Within r2SCAN+rVV10, a substrate-free HfO2 film 6 cation layers thick, cut parallel to the (010) plane of the monoclinic P21/c crystal (with 3 H2O taken up on each face per 26 Å² cell) (remark: not checked against measurements) is found to have an average Bader charge of surface H2O not bonded to any cation of -0.01 e.